Simulation summary

Calculations on the fourth transition state in the aqueous cleavage of the Si-Ge bond of SiF3-GeH3 (a cluster model of SiGe) by F⁻ (3 further explicit waters, etchant at 1 mol/L, associative path; at this point: 2 H transfers) with B3LYP-D4/C-PCM yield a Si–Ge(leaving group) distance of 6.041 Å and a magnitude of the unstable-mode frequency of 451 cm^-1.
Calculations on the second transition state in the aqueous oxidation of the Si-Ge bond of SiHF2-GeH3 (a cluster model of SiGe) by H2O2 (3 further explicit waters, etchant at 1 mol/L, multistep oxidation; at this point: Ge-O forms, Si-Ge breaks, O-O breaks and H transfer) with B3LYP-D4/C-PCM yield a Si–Ge(leaving group) distance of 2.508 Å and a magnitude of the unstable-mode frequency of 339 cm^-1.
With B3LYP-D4/C-PCM, we obtain for the 3rd TS for Si-Ge cleavage with HF2⁻(aq) as the etching species and the Si(OH)3-GeH3 cluster standing in for SiGe (3 further explicit waters, etchant at 1 mol/L, associative path; at this point: H transfer) a Si–Ge(leaving group) distance of 4.374 Å and a magnitude of the unstable-mode frequency of 982 cm^-1.
With B3LYP-D4/C-PCM, we obtain for the intermediate in the aqueous oxidation of the Si-Ge bond of Si(OH)3-GeH3 (a cluster model of SiGe) by HO2⁻ (3 further explicit waters, etchant at 1 mol/L, multistep oxidation; at this point: adduct) a Si–Ge(leaving group) distance of 2.426 Å.
Calculations on the second transition state for NH3-assisted hydrolysis of the Si–Ge bond in the SiGe cluster model SiH2(GeH3)-GeH3 in aqueous solution (3 further explicit waters, etchant at 1 mol/L, direct path with no adduct; at this point: H transfer) with B3LYP-D4/C-PCM yield a Si–Ge(leaving group) distance of 4.165 Å and a magnitude of the unstable-mode frequency of 1321 cm^-1.
With B3LYP-D4/C-PCM, we obtain for the first intermediate in the aqueous cleavage of the Si-Ge bond of Si(GeH3)(OH)2-GeH3 (a cluster model of SiGe) by water (3 further explicit waters, in pure water, associative path; at this point: adduct) a Si–Ge(leaving group) distance of 2.619 Å.
Calculations on aqueous SiH-Ge at a corner of a ten-atom cage cut from silicon and capped with H, as on a (111) face, with Si elsewhere (before any attack on the bond shown by the dash) with B3LYP-D4/C-PCM yield a Si–Ge(leaving group) distance of 2.396 Å.
Calculations on the second transition state in the aqueous cleavage of the Si-Ge bond of SiH-Ge at a corner of a ten-atom cage cut from silicon and capped with H, as on a (111) face, with Si elsewhere (a cluster model of SiGe) by OH⁻ (3 further explicit waters, etchant at 1 mol/L, direct path with no adduct; at this point: H transfer) with B3LYP-D4/C-PCM yield a Si–Ge(leaving group) distance of 4.121 Å and a magnitude of the unstable-mode frequency of 1429 cm^-1.
Calculations on the intermediate in the aqueous oxidation of the Si-Ge bond of Si(OSiH3)(GeH3)2-GeH3 (a cluster model of SiGe under its native oxide) by H2O2 (3 further explicit waters, etchant at 1 mol/L, multistep oxidation; at this point: adduct) with B3LYP-D4/C-PCM yield a Si–Ge(leaving group) distance of 2.405 Å.
With B3LYP-D4/C-PCM, we obtain for the second intermediate in the aqueous cleavage of the Si-Ge bond of Si(GeH3)2(OH)-GeH3 (a cluster model of SiGe) by OH⁻ (3 further explicit waters, etchant at 1 mol/L, associative path; at this point: with the bond broken and a new group on the center) a Si–Ge(leaving group) distance of 4.121 Å.
Calculations on the first intermediate in the aqueous cleavage of the Si-Ge bond of Si(GeH3)2F-GeH3 (a cluster model of SiGe) by OH⁻ (3 further explicit waters, etchant at 1 mol/L, associative path; at this point: adduct) with B3LYP-D4/C-PCM yield a Si–Ge(leaving group) distance of 2.405 Å, a Si–O distance to the incoming group of 1.714 Å and an angle between the newly formed bond and the leaving-group bond of 122 deg.
With B3LYP-D4/C-PCM, we obtain for the second transition state in the aqueous oxidation of the Si-Ge bond of Si(GeH3)2(OH)-GeH3 (a cluster model of SiGe) by HO2⁻ (3 further explicit waters, etchant at 1 mol/L, multistep oxidation; at this point: Ge-O forms, Si-Ge breaks, O-O breaks and H transfer) a Si–Ge(leaving group) distance of 2.600 Å and a magnitude of the unstable-mode frequency of 403 cm^-1.
With B3LYP-D4/C-PCM, we obtain for the second transition state in the aqueous cleavage of the Si-Ge bond of SiH(GeH3)(OH)-GeH3 (a cluster model of SiGe) by HF2⁻ (3 further explicit waters, etchant at 1 mol/L, associative path; at this point: Si-Ge breaks) a Si–Ge(leaving group) distance of 3.088 Å and a magnitude of the unstable-mode frequency of 61 cm^-1.
Calculations on the first transition state in the aqueous cleavage of the Si-Ge bond of Si(OH)3-GeH3 (a cluster model of SiGe) by HF (3 further explicit waters, etchant at 1 mol/L, associative path; at this point: Si-F forms and 2 H transfers) with B3LYP-D4/C-PCM yield a Si–Ge(leaving group) distance of 2.394 Å, a magnitude of the unstable-mode frequency of 422 cm^-1, a silicon–fluorine separation along the forming bond of 1.926 Å and an entering group–reaction centre–leaving group angle of 84 deg.
With B3LYP-D4/C-PCM, we obtain for the first transition state in the aqueous oxidation of the Si-Ge bond of Si(SiH3)2(OH)-GeH3 (a cluster model of SiGe) by peracetic acid (3 further explicit waters, etchant at 1 mol/L, multistep oxidation; at this point: Si-O forms and 2 H transfers) a Si–Ge(leaving group) distance of 2.467 Å, a magnitude of the unstable-mode frequency of 77 cm^-1, a silicon–oxygen separation along the forming bond of 2.188 Å and an entering group–reaction centre–leaving group angle of 174 deg.
Calculations on the second intermediate in the aqueous cleavage of the Si-Ge bond of Si(OH)3-GeH3 (a cluster model of SiGe) by F⁻ (3 further explicit waters, etchant at 1 mol/L, associative path; at this point: with the bond broken and a new group on the center) with B3LYP-D4/C-PCM yield a Si–Ge(leaving group) distance of 4.243 Å, a Si–F distance to the incoming group of 1.609 Å and an angle between the newly formed bond and the leaving-group bond of 137 deg.
Calculations on the first transition state in the wet etching of SiGe by F⁻(aq), modeled as Si-Ge bond breaking in the SiH(SiH3)2-GeH3 cluster (3 further explicit waters, etchant at 1 mol/L, associative path; at this point: Si-F forms) with B3LYP-D4/C-PCM yield a Si–Ge(leaving group) distance of 2.492 Å, a magnitude of the unstable-mode frequency of 84 cm^-1, a silicon–fluorine separation along the forming bond of 2.093 Å and an entering group–reaction centre–leaving group angle of 176 deg.
With B3LYP-D4/C-PCM, we obtain for the third transition state in the aqueous cleavage of the Si-Ge bond of SiF3-GeH3 (a cluster model of SiGe) by F⁻ (3 further explicit waters, etchant at 1 mol/L, associative path; at this point: Si-Ge breaks) a Si–Ge(leaving group) distance of 3.713 Å and a magnitude of the unstable-mode frequency of 42 cm^-1.
Calculations on the second intermediate (Int2) for HF2⁻ attack on SiH(GeH3)F-GeH3 (a cluster representing SiGe) leading to Si–Ge bond rupture in water (3 further explicit waters, etchant at 1 mol/L, associative path; at this point: with the bond broken and a new group on the center) with B3LYP-D4/C-PCM yield a Si–Ge(leaving group) distance of 4.017 Å.
Calculations on the first transition state in SiGe hydrolysis in liquid water, modeled as Si-Ge bond breaking in the Si(OH)3-GeH3 cluster (3 further explicit waters, in pure water, associative path; at this point: Si-O forms) with B3LYP-D4/C-PCM yield a Si–Ge(leaving group) distance of 2.384 Å, a magnitude of the unstable-mode frequency of 99 cm^-1, a silicon–oxygen separation along the forming bond of 2.270 Å and an entering group–reaction centre–leaving group angle of 80 deg.
With B3LYP-D4/C-PCM, we obtain for the second intermediate in the aqueous cleavage of the Si-Ge bond of Si(GeH3)(OH)2-GeH3 (a cluster model of SiGe) by two HF (3 further explicit waters, etchant at 1 mol/L, its parts already together, associative path; at this point: with the bond broken and a new group on the center) a Si–Ge(leaving group) distance of 4.220 Å, a Si–F distance to the incoming group of 1.623 Å and an angle between the newly formed bond and the leaving-group bond of 134 deg.
Calculations on the third transition state in the aqueous oxidation of the Si-Ge bond of Si(GeH3)2(OH)-GeH3 (a cluster model of SiGe) by H2O2 (3 further explicit waters, etchant at 1 mol/L, multistep oxidation; at this point: Ge-O forms, Si-Ge breaks, O-O breaks and 3 H transfers) with B3LYP-D4/C-PCM yield a Si–Ge(leaving group) distance of 2.545 Å and a magnitude of the unstable-mode frequency of 384 cm^-1.
With B3LYP-D4/C-PCM, we obtain for the 3rd TS for Si-Ge cleavage with OH⁻(aq) as the etching species and the Si(GeH3)(OH)2-GeH3 cluster standing in for SiGe (3 further explicit waters, etchant at 1 mol/L, associative path; at this point: H transfer) a Si–Ge(leaving group) distance of 4.099 Å and a magnitude of the unstable-mode frequency of 1428 cm^-1.
Calculations on the second transition state in the aqueous cleavage of the Si-Ge bond of Si(OSiH3)2(GeH3)-GeH3 (a cluster model of SiGe under its native oxide) by water (3 further explicit waters, in pure water, direct path with no adduct; at this point: H transfer) with B3LYP-D4/C-PCM yield a Si–Ge(leaving group) distance of 4.396 Å and a magnitude of the unstable-mode frequency of 721 cm^-1.